Computed values

## GeS, In substituting for Ge in a sheet, 1 in 16
r²SCAN results
remark: doubtful
valence band maximum below the vacuum level: 6.3 eV

## Ga3Al2PAs4 in Cm, (010) surface, 4.0 Å film
r²SCAN results
valence band maximum below the vacuum level: 5.7 eV

## trigonal NaLiBe2As2 in P-3m1, (11-20) face, 9.5 Å thin film
TPSS results
valence band maximum below the vacuum level: 4.5 eV

## BeHgS2 in R3m, (11-20) surface, 5.6 Å film
HSE results
valence band maximum below the vacuum level: 6.5 eV

## triclinic In2SiS3 in P-1, free-standing 2D crystal, 2L
MS0 results
valence band maximum below the vacuum level: 5.0 eV

## orthorhombic Pb4Se3Te in Imm2, (100) face, 15.5 Å thin film
HISS+SOC results
valence band maximum below the vacuum level: 4.6 eV

## orthorhombic InBr2 in Pnna, (001) face, 10.3 Å thin film
HISS results
valence band maximum below the vacuum level: 7.5 eV

## orthorhombic AgGaS2, (010) face, 7.9 Å thin film
r2SCAN+D3(BJ)-ATM results
valence band maximum below the vacuum level: 6.2 eV

## Ba3MgGe2 in Ibam, (010) surface, 23.0 Å film
LAK results
valence band maximum below the vacuum level: 2.2 eV

## monoclinic Y4SnTe4 in C2/m, (010) face, 8.6 Å thin film
r2SCAN+SOC results
valence band maximum below the vacuum level: 4.2 eV

## orthorhombic CsRbTe3 in Cmc21, (110) face, 20.5 Å thin film
GGA-PBEsol results
valence band maximum below the vacuum level: 4.0 eV

## La2AgP2O in C2/m, (110) surface, 8.0 Å film
r²SCAN results
valence band maximum below the vacuum level: 3.2 eV

## tetragonal InGa4P2As3 in I-4m2, (100) face, 8.0 Å thin film
HSE results
valence band maximum below the vacuum level: 5.5 eV

## Hf2PtS3Se3, free-standing 2D crystal
HISS+SOC results
valence band maximum below the vacuum level: 6.4 eV

## CaFAt in P4/nmm, sheet, 2 layers
DFT-LDA results
valence band maximum below the vacuum level: 6.1 eV

## AlAsSiS, In incorporated on the Al sublattice in a sheet, site fraction 1/12
GAM results
remark: doubtful
valence band maximum below the vacuum level: 5.7 eV

## cubic CdZrF6 in Fm-3m, (001) face, 8.4 Å thin film
r²SCAN results
valence band maximum below the vacuum level: 10.4 eV

## orthorhombic MoSSe in Pnnm, free-standing 2D crystal, 3L
HSE06+D3 results
valence band maximum below the vacuum level: 5.6 eV

## trigonal AlBNP in P3m1, (11-20) face, 6.3 Å thin film
DFT-LDA results
valence band maximum below the vacuum level: 5.5 eV

## NaSnBr3 in Cmc21, sheet, 2 layers
r2SCAN+rVV10 results
valence band maximum below the vacuum level: 6.5 eV

## GeTe, free-standing 2D crystal
GGA-PBEsol results
remark: doubtful
valence band maximum below the vacuum level: 5.2 eV

## ScGeTaO6 in P42nm, (100) surface, 9.3 Å film
GAM results
valence band maximum below the vacuum level: 7.6 eV

## orthorhombic Li4CuNBr2 in Immm, (100) face, 3.6 Å thin film
r²SCAN results
valence band maximum below the vacuum level: 4.6 eV

## monoclinic K2TeBr4I2 in C2/m, (001) face, 19.3 Å thin film
GGA-PBEsol results
valence band maximum below the vacuum level: 5.9 eV

## CrSCl in P3m1, sheet, 3 layers
HSE results
remark: doubtful
valence band maximum below the vacuum level: 7.9 eV

## tetragonal AgZn2AlSe4 in I-42m, (100) face, 14.4 Å thin film
PBEsol+D3(BJ) results
valence band maximum below the vacuum level: 5.7 eV

## monoclinic Sn4GeS5Se5 in Cm, free-standing 2D crystal, number of layers: 1
HSE06+D3 results
remark: doubtful
valence band maximum below the vacuum level: 6.8 eV

## trigonal InGeO3 in P-31m, (10-10) face, 9.2 Å thin film
GGA-PBEsol results
valence band maximum below the vacuum level: 5.7 eV

## monoclinic InAl2B2As5 in Cm, (010) face, 3.8 Å thin film
r²SCAN results
valence band maximum below the vacuum level: 5.6 eV

## UO3 in P212121, (100) surface, 7.8 Å film
HSE results
valence band maximum below the vacuum level: 8.1 eV

## tetragonal Al5PSb4 in I-4, (100) face, 14.2 Å thin film
HSE results
valence band maximum below the vacuum level: 4.9 eV

## rhombohedral Hg4ZnSe2Te3 in R3m, (11-20) face, 4.4 Å thin film
HISS results
valence band maximum below the vacuum level: 5.9 eV